Simulation summary

r²SCAN+rVV10 gives Hf0.5Zr0.5O2:Al (Pca2₁, 6.25% cation-site substitution, 1.56% of O sites vacant for charge balance) (in-plane lattice fixed to the polar phase's (111) plane at -2% biaxial strain, most stable orientation of this phase, one Hf15Zr15Al2O63 special quasirandom structure) (remark: not checked against measurements; the polar phase is strongly distorted; the best-oriented polar phase is strongly distorted) a total energy difference with respect to the Pca2_1 ferroelectric film of 0.0 meV per formula unit.
ωB97M-V/SMD//B3LYP-D4 with 12 explicit outer waters gives the aqueous equilibrium [SiO(OH)3]⁻ + C2H4O2 ⇌ [Si(C2H3O2)(OH)4]⁻ (ligand, in any protonation state: acetate) (remark: not checked against measurements, and ωB97M-V/SMD's mean absolute error on binding constants is 1.8 log units) a log K value for the reaction at 25 °C of -1.5 and a ΔG° of reaction at 25 °C of 8.8 kJ mol⁻¹.